Computed values

With r²SCAN, we obtain for CaMg14Sn (No. 38) a field gradient Vzz (Ca) of 1.14 ×10²¹ V/m², a field gradient's asymmetry (Ca) of 0.76, a quadrupole coupling size (Ca) of 1.13 MHz, a highest NQR line (Ca) of 0.227 MHz, a field gradient Vzz (Sn) of -16.3 ×10²¹ V/m² and a field gradient's asymmetry (Sn) of 0.38.
With r²SCAN+U, we obtain for CoTiO3 (R-3) an electrons per atom (filled shells, Co 3d) of 7.2, a band centre from the valence band top (filled shells, Co 3d) of -2.54 eV, an electrons per atom (filled shells, Ti 3d) of 1.9, a band centre from the valence band top (filled shells, Ti 3d) of -3.70 eV, an electrons per atom (filled shells, O 2p) of 5.0 and a band centre from the valence band top (filled shells, O 2p) of -3.19 eV.
With r²SCAN, we obtain for La3Zn4Al2 (No. 12) an electrons per atom (filled shells, Al 3p) of 2.7 and a band centre from the Fermi level (filled shells, Al 3p) of -1.75 eV.
With r²SCAN, we obtain for TbPdSb2 (No. 129) a mean Bader basin volume (Tb) of 17.7 Å³, a mean Bader basin volume (Pd) of 19.3 Å³ and a mean Bader basin volume (Sb) of 28.5 Å³.
Calculations on Sc6PTe5 (C2/m) with r²SCAN yield a magnetisation of 0.031 T and a spin polarisation at Fermi level of -39 %.
Calculations on LuB12 (lutetium dodecaboride) (No. 225) with r²SCAN yield a colour CIELAB (L*) of 63, a colour CIELAB (a*) of -3, a colour CIELAB (b*) of -6 and a colour CIELAB (C*) of 6.
With r²SCAN, we obtain for SrYRh2In4 (No. 38) a states at the Fermi level of 0.49 per eV per atom.
Calculations on NiPSe (No. 31) with r²SCAN yield a mean Bader basin volume (P) of 16.6 Å³, a mean Bader basin volume (Ni) of 10.9 Å³ and a mean Bader basin volume (Se) of 20.0 Å³.